First-principles data

At the r2SCAN+rVV10 level, a short-circuited TiN(111)/Al0.67Sc0.33N(0001)/TiN(111) capacitor with a wurtzite film and Ti-terminated electrodes (8 cation planes thick, ordered alloy with zigzag chains of the rarer cation, rock-salt TiN strained to fit the film, single domain, with Mg in place of all the outermost cations at its top interface, at the bottom electrode) (remark: this method missed its lab check; the electrode is strained by up to 5.6%; an interface reacted; includes any change in the interface's bonding) shows a change in electron Schottky barrier height on polarization reversal (P away from minus toward the electrode) of -1.21 eV and a screening length λ_eff of -0.049 Å.

According to RPBE on r2SCAN+rVV10 geometries, a short-circuited Mo(110)/wurtzite Al0.67Sc0.33N(0001)/Mo(110) capacitor (8 cation planes thick, ordered alloy with zigzag chains of the rarer cation, bcc Mo strained to fit the film, single domain, with In in place of all the outermost cations at its top interface, at the top electrode) (remark: the same calculation in r2SCAN+rVV10 missed its lab check; an interface reacted; includes any change in the interface's bonding) has a change in electron Schottky barrier height on polarization reversal (P away from minus toward the electrode) of 0.34 eV.

At the r2SCAN+rVV10 level, a ferroelectric Pca2_1 HfO2(001) film sandwiched between W(110) electrodes under short-circuit conditions (8 cation planes thick, bcc W strained to fit the film, abrupt single-domain model, polarization counted from cubic fluorite, with 1/2 N added for each outermost cation at its top interface, at the top electrode) (remark: this method missed its lab check; includes any change in the interface's bonding) shows a change in electron Schottky barrier height on polarization reversal (P away from minus toward the electrode) of 0.00 eV and a screening length λ_eff of 0.000 Å.

According to RPBE on r2SCAN+rVV10 geometries, the short-circuited V/o-HfO2/V heterostructure (polar Pca2_1 phase, all layers (111)-oriented) (6 cation layers thick, bcc V strained to match the film, single domain with abrupt interfaces, polarization relative to cubic fluorite) (remark: the same calculation in r2SCAN+rVV10 missed its lab check; an electrode reconstructed; includes any change in the interface's bonding) has a change in electron Schottky barrier height on polarization reversal (P away from minus toward the electrode) of -0.16 eV.

According to PBEsol on r2SCAN+rVV10 geometries, a ferroelectric Pca2_1 Hf0.5Zr0.5O2(001) film sandwiched between Mo(110) electrodes under short-circuit conditions (8 cation planes thick, ordered alloy, bcc Mo strained to fit the film, abrupt single-domain model, polarization counted from cubic fluorite, with 1/2 O added and 1/2 H added for each outermost cation at its top interface, at the bottom electrode) (remark: the same calculation in r2SCAN+rVV10 missed its lab check; includes any change in the interface's bonding) has a change in electron Schottky barrier height on polarization reversal (P away from minus toward the electrode) of 0.07 eV.

At the TASK on r2SCAN+rVV10 geometries level, a ferroelectric Pca2_1 Hf0.5Zr0.5O2(001) film sandwiched between W(110) electrodes under short-circuit conditions (8 cation planes thick, ordered alloy, bcc W strained to fit the film, abrupt single-domain model, polarization counted from cubic fluorite, with Ti in place of all the outermost cations at its top interface, at the top electrode) (remark: the same calculation in r2SCAN+rVV10 missed its lab check; includes any change in the interface's bonding) shows a change in electron Schottky barrier height on polarization reversal (P away from minus toward the electrode) of -0.43 eV.

According to TASK on r2SCAN+rVV10 geometries, a shorted capacitor of tetragonal (P4mm) BaTiO3 (001) between Ru(0001) electrodes (11 cation planes thick, ending in TiO2, hcp Ru strained to fit the film, abrupt single-domain model) (remark: the same calculation in r2SCAN+rVV10 missed its lab check; carriers spilled into the film in r2SCAN+rVV10, so barriers and fields reflect a pinned band edge, not the interface; includes any change in the interface's bonding) has a change in electron Schottky barrier height on polarization reversal (P away from minus toward the electrode) of 0.37 eV.

At the r2SCAN+rVV10 level, the TaC/o-ZrO2/TaC stack in short circuit ((001)-oriented Pca2_1 film, Ta-terminated (111) electrodes) (monodomain film of 8 cation layers, rocksalt TaC electrodes strained to the film lattice, sharp interfaces, P relative to cubic fluorite) (remark: this method missed its lab check; includes any change in the interface's bonding) shows a change in electron Schottky barrier height on polarization reversal (P away from minus toward the electrode) of -0.77 eV and a screening length λ_eff of -0.054 Å.